Computed values

| Compound | Symmetry | Case | Method | Remark | Result |
|---|---|---|---|---|---|
| GeSc<sub>2</sub>Te<sub>4</sub> | No. 119 | at a pressure of 4 GPa | DFT (PBE) | doubtful: the gap is so narrow that the bands may be crossed or inverted | calculated smallest direct gap 0.055 eV |
| GaSc5N6 | Amm2 | -1.5% biaxial strain in the (001) plane, other dimensions held | DFT (PBEsol) | - | hole conductivity effective mass (directional harmonic mean) 0.369 m_0; strain energy 7.489 meV per atom; mean in-plane stress σ<sub>∥</sub> (positive = tensile) -6.168 GPa |